MgRhO3 in P21/m
functional: r2SCAN meta-GGA
volume: 10.7 Å³/atom